At the r2SCAN level, substitutional bismuth on an tungsten site in a-WSi2 (arithmetic mean over sites) (remark: not checked against measurements; a learned potential made the glass; some hops don't start from their lowest state; some hops differ from the host atom's; other atoms move most in some hops; some hops end in hardly any well; sites were chosen for an easy hop of the host's atom) shows a vacancy-assisted diffusion activation energy measured from the W self-diffusion value (difference of migration barriers, less the binding to the vacancy) of -2.67 eV.
At the r2SCAN level, substitutional antimony on an tungsten site in a-W64B20N16 (arithmetic mean over sites) (remark: not checked against measurements; a learned potential made the glass; other atoms move most in some hops; some hops don't start from their lowest state; some hops differ from the host atom's; only 2 sites gave a value; sites were chosen for an easy hop of the host's atom) shows a vacancy-assisted diffusion activation energy measured from the W self-diffusion value (difference of migration barriers, less the binding to the vacancy) of -1.64 eV.